Simulation summary

optB88-vdW run on Sr₂Al₃ in No. 43 finished: V/N = 28 Å³ per atom
HSE06 run on HfTi₂NbN₄ in No. 156 (remark: doubtful: it includes the strain energy of another functional's geometry) finished: E_form = -1.6 eV atom⁻¹
LAK run on ZnN6 in C2 (remark: doubtful: it includes the strain energy of another functional's geometry) finished: E_form = 0.3 eV atom⁻¹; vs observed: ZnN6 (phase not stated): formation enthalpy = 52 kcal/mol (298.15 K)
PBEsol run on InAl₂PAs₂ in No. 156, +2% uniaxial deformation along [0001], cell otherwise fixed finished: calculated minimum vertical band gap = 0.718 eV
MN15-L run on TiGaSi in No. 63, +1.6% uniaxial strain parallel to [010] finished: electronic density of states near the Fermi level (within about 0.2 eV) = 0.472 states/eV per atom
PBEsol run on HgZn4SSe4 in R3m (remark: doubtful: the gap is so narrow that the bands may be inverted) finished: harmonic average of the effective mass of holes over crystal directions = 0.138 mₑ
HSE06+D3 run on gamma-H₄NBr in No. 129, -0.75% uniaxial strain parallel to [100] (remark: without LO-TO splitting) finished: ω_max(Γ) = 3297 1/cm; vs observed: unstrained H4NBr (phase II, disordered cubic (CsCl type), P-43m): highest zone-centre phonon = 3135 cm⁻¹ (single crystal, 300 K, F2 N-H stretch (nu3), highest Raman-active fundamental, Raman scattering)
PET-MAD-S 1.6 (machine-learned potential) run on TaNi in No. 129, biaxially strained by +0.75% in the (001) plane finished: V/N = 14 Å³ per atom
PBEsol+SOC run on Sn₃Ge₅ in No. 38 (remark: doubtful: it includes the strain energy of another functional's geometry) finished: E_form = 0.1 eV atom⁻¹
rigid-ion Morse (force field) run on Sr₅ZnO₆ in No. 12 finished: lowest optical phonon frequency at Γ (imaginary shown as negative) = -103.0 1/cm
PBEsol run on Mg₂CdZn₃S₆ in No. 156 finished: ε(0) = 8
PBEsol run on CoPt in Pmma finished: unit-cell edge length a = 4.254 Å, cell length b = 2.673 Å, unit cell dimension c = 4.557 Å, crystal density = 16.28 g/cm3, nearest-neighbor distance averaged over all atoms = 2.582 Å; vs observed: CoPt (P4/mmm): density = 15.5 g/cm³